Calculated properties

HSE06 on r²SCAN geometries predicts that an O atom (bonded to 1 In and 2 Zn; 3.61 Å from the defect) at interstitial H (charge -1; as a hydroxyl; nearest metals In at 2.7 Å, In at 2.8 Å, Ga at 3.2 Å, In at 3.5 Å and Zn at 3.5 Å) in non-crystalline InGaZnO4 formed by cooling at 270 kelvin per picosecond (remark: such values missed their lab check; a learned potential made the glass; it may ionize in a larger cell; metals trap two of the electrons, and in HSE06 such forms are almost never as stable as charge +1) has an oxygen-17 quadrupolar coupling C_Q of 4.85 MHz.
r²SCAN with semicore states gives an O atom (bonded to 2 In and 1 Zn at 1.96 to 2.22 Å) in amorphous indium gallium zinc oxide with an atomic ratio of In:Ga:Zn = 3:1:1 (defect-free, quenched sample 4) (remark: such values missed their lab check; a learned potential made the glass) an oxygen-17 quadrupolar coupling C_Q of 4.88 MHz.
r2SCAN gives an O atom (bonded to 2 Ga and 2 Zn; 3.00 Å from the defect) at an O vacancy holding one H (charge +1; as H on metal; the missing O was bonded to 1 In and 2 Zn; nearest metals Zn at 1.9 Å, In at 2.1 Å, Zn at 2.4 Å, Zn at 3.0 Å and Zn at 3.0 Å) in amorphous In-Ga-Zn oxide (In:Ga:Zn = 1:3:6) (remark: such values missed their lab check; a learned potential made the glass) an oxygen-17 quadrupolar coupling C_Q of -1.99 MHz and an electric field gradient asymmetry parameter of 0.57.
LAK on r²SCAN geometries gives an O atom (bonded to 3 In and 1 Ga; 3.75 Å from the defect) at interstitial H (charge -1; as H on metal; nearest metals In at 1.8 Å, In at 2.1 Å, In at 3.1 Å, In at 3.5 Å and In at 3.7 Å) in amorphous In-Ga oxide (In:Ga = 3:1) (remark: such values missed their lab check; a learned potential made the glass; usually not the lowest form at this charge) an oxygen-17 quadrupolar coupling C_Q of 1.04 MHz.